Computed values

Hf_Ga-H complex near the a-Al2O3/a-InGa3Zn2O8 interface, 2.2 Å into the amorphous InGa3Zn2O8 from interface 1 by HSE06 (remark: one site in one model; not checked against measurements) → hydrogen binding energy with respect to interstitial H 5.5 Å into amorphous InGa3Zn2O8 (positive = bound), Fermi level at the valence-band maximum of amorphous InGa3Zn2O8 -0.18 eV, E_b (positive if bound) vs. interstitial H 5.5 Å into amorphous InGa3Zn2O8, E_F at mid-gap of amorphous InGa3Zn2O8 -0.18 eV, E_bind (> 0 if bound) relative to interstitial H 5.5 Å into amorphous InGa3Zn2O8, E_F at CBM (a-InGa3Zn2O8) -0.18 eV